{"formula": "MgPd3Cu2 (10-10) surface", "sg": "P-3m1", "case": "t_film = 14.7 Å", "xc": "r2SCAN meta-GGA", "avg. NN distance rNN [Å]": 2.564, "slab thickness between the outermost nuclei [Å]": 13.34, "shortest interatomic contact [Å]": 2.514}
{"formula": "Ru2AuAl3", "case": "(110) film, about 11 Å thick (on the ordered crystal's own axes), with Ga for the outermost Al", "xc": "DFT (PBEsol)", "avg. NN distance rNN [Å]": 2.542, "distance between the outermost atomic planes [Å]": 8.899, "distance from a substituted site to the nearest host atom in the film [Å]": 2.551}